MS0 predicts that K4Ca4As3P [I4mm] (remark: doubtful: it includes the strain energy of another functional's geometry) has an E_f of -0.9 eV atom⁻¹. DFT-LDA predicts that Sn4PSe3 [I4/mmm] (remark: doubtful: it includes the strain energy of another functional's geometry) has an E_f of -0.2 eV atom⁻¹. HSE06 hybrid DFT predicts that LiNbO3-type ZnGeO3 [R3c] has a computed largest energy gap near the Fermi level of 3.683 eV and a computed gap between the highest occupied and lowest unoccupied levels of 3.683 eV. r2SCAN+SOC predicts that CaPtGa intermetallic [P-6m2] has a DOS near E_F (about ±0.2 eV) of 0.544 states/eV per atom and a mean carrier speed at the Fermi energy of 6.257 10⁵ m/s. r2SCAN meta-GGA gives Li2Cu2TiS4 (lithium copper titanium sulfide) [I-42m] a unit-cell edge length a of 5.502 angstrom, a lattice constant c of 11.27 angstrom, a mass per unit volume of 3.088 g/cm³, an average distance from each atom to its closest neighbor of 2.316 angstrom and a minimum distance between any two atoms of 2.261 angstrom. r2SCAN meta-GGA gives IrCs2FCl5 [I4mm] a DOS near E_F (about ±0.4 eV) of 0.433 states/eV per atom, a degree of spin polarisation around E_F of -77.40 % and a largest single-site spin moment (m_max) of 0.516 μB. HSE06+D3(BJ) predicts that the As(Te) defect (site 5 of 5) in ordered Hf0.2Ti0.8Te2 [P-3m1] (1 in 30) has a DOS near E_F (about ±0.4 eV) of 0.280 states/eV per atom. DFT (PBEsol) predicts that Ca substituting for Na in RbNa2AuO2 [Pnnm] (1 in 16) (remark: doubtful) has a net magnetic moment of the simulation cell (spin only) of 0.249 μB and a largest single-site spin moment (m_max) of 0.006 μB. SevenNet-l3i5 (machine-learned potential) predicts that PdIr2Si2 (palladium iridium silicide) [C2/m] has a volume of 15 Å³ per atom. r2SCAN meta-GGA gives Al substituting for Si in ZnIn2SiO6 [R-3] (1 in 4) a unit-cell edge length a of 5.286 angstrom, a lattice constant c of 13.06 angstrom, an average nearest-neighbor distance at the 6-coordinate dopant site of 1.901 angstrom and a ΔV_atom/V_atom of 1.242 %. r2SCAN meta-GGA predicts that the V(Nb)⁰ defect (next to 3 C and 3 N) in NbHfCN [P3m1] (32-atom cell, from the pure elements) has an E_f of 4.3 eV. r2SCAN meta-GGA gives the O(F) defect in K3H2F [Immm] (1 in 5) a net magnetic moment of the simulation cell (spin only) of 1 μB and a largest single-site spin moment (m_max) of 0.929 μB. EV93 gives the Au(Ni) defect (site 1 of 2) in Zr2Ni2P3 (zirconium nickel phosphide) [P-1] (1 in 8) a DOS near E_F (about ±0.4 eV) of 0.436 states/eV per atom. r2SCAN meta-GGA gives the AcBr2I (110) surface [Cmcm] (8.9 Å film) a surface formation energy of 0.3 J m-2. rev-vdW-DF2+SOC gives FeCoPt intermetallic [P-6m2] a DOS near E_F (about ±0.2 eV) of 0.684 states/eV per atom, a largest single-site spin moment (m_max) of 2.697 μB and a largest orbital moment magnitude on any atom of 0.065 μB. DFT-LDA gives a thin film exposing the (110) face of Sr5MgIn4 intermetallic (about 9 Å thick) a DOS near E_F (about ±0.2 eV) of 0.910 states/eV per atom. r2SCAN meta-GGA gives HMnCl3 [P-1] (remark: not the ground state; doubtful: it includes the strain energy of another functional's geometry) an E_f of -1.2 eV atom⁻¹. r2SCAN meta-GGA predicts that the Ga(P)⁰ defect (site 1 of 3) in Al3Ga3P5As [P2] (24-atom cell, from the pure elements) (remark: doubtful) has an E_f of 3.0 eV. optB88-vdW gives Au substituting for Cd in CdInPS [R3m] (1 in 7) (remark: doubtful) a net magnetic moment of the simulation cell (spin only) of 0.249 μB and a largest single-site spin moment (m_max) of 0.045 μB. rVV10 gives a neutral Se interstitial in WVS3Se [P3m1] (36-atom cell, from the pure elements) an E_f of 2.0 eV. r2SCAN meta-GGA predicts that the (100) surface of FeCoNi3 intermetallic [I4mm] (4.9 Å film) (remark: doubtful: the cells may differ in a second way, such as a distortion that only some of them made, so their differences needn't come from the stated change) has a distance between the top and bottom atomic planes of the slab of 3.925 angstrom. DFT (PBEsol) gives the Se(i)⁰ defect in SnAg2AsSe4 [P1] (32-atom cell) a DOS near E_F (about ±0.4 eV) of 0.331 states/eV per atom. vdW-DF-C09 predicts that La4Ag3Cu intermetallic [P4/mmm] has a DOS near E_F (about ±0.2 eV) of 1.153 states/eV per atom. r2SCAN+rVV10 predicts that the Ta(V) defect in palmierite-type V2Sr3O8 (1 in 4) has an energy of substitution of -0.2 eV. r2SCAN meta-GGA predicts that Pd14ZnAs (palladium zinc arsenide) [Amm2] has a unit-cell edge length a of 8.937 angstrom, a length of lattice vector b of 5.771 angstrom and a lattice constant c of 9.251 angstrom. HSE06@PBE predicts that a sheet of Sn3S4Se2 [C2/m] (2 layers) has an ionization energy of 6.6 eV. BEEF-vdW predicts that the (110) surface of Fe4ZnGa intermetallic [C2/m] (14.0 Å film) has a WF of 4.2 eV. HSE06 hybrid DFT predicts that the (101) surface of BaScAs [P4/nmm] (7.9 Å film) has a WF of 2.3 eV. rev-vdW-DF2 predicts that the (10-10) surface of HfTiSi (hafnium titanium silicide) [P-62m] (6.0 Å film) (remark: doubtful: it includes the strain energy of another functional's geometry) has a surface formation energy of 2.7 J m-2. r2SCAN meta-GGA gives the Ni(Mn) defect (site 1 of 2) in RuMn3S6 (ruthenium manganese sulfide) [R-3] (1 in 9) (remark: not the ground state) an energy of substitution of 1.3 eV. HSE06 hybrid DFT predicts that W substituting for Zr in ZrNi4P2 [P42/mnm] (1 in 4) has an energy of substitution of 3.4 eV. DFT (PBEsol) predicts that the Sn(Nb) defect in Mg2ScNbO6 (magnesium scandium niobium oxide) [R3] (1 in 4) has an energy of substitution of 6.0 eV.